First-principles data

| formula | case | theory | remark | result |
|---|---|---|---|---|
| reaction Ru(tmm)* → Ru* + tmm* on Ru(10-15) | tmm: trimethylenemethane | rev-vdW-DF2 | this method missed its lab check; the saddle is mainly another motion than the bond's breaking | reaction barrier measured from the adsorbed reactant 0.39 eV |
| elementary step BH* → B* + H* on O/Mo(110) (O precoverage 8.0 nm⁻²) | surface cell area 1.12 nm² | rev-vdW-DF2 | this method missed its lab check on clean surfaces' barriers; the barrier may be too high, as the path starts above the reactants' lowest state | reaction barrier measured from the adsorbed reactant 0.50 eV; reverse barrier referenced to the products adsorbed separately 0.44 eV; change in apparent activation energy relative to the clean surface, both measured from the gas phase 0.52 eV |